formula	space group	functional	remark	excess enthalpy over a mechanical mixture of Amm2 Ag₅Cu and Amm2 Li₅Cu [meV per atom]
LiAg4Cu	Amm2	DFT-PBEsol	doubtful: the cell and its end members may not have kept one structure	-67.77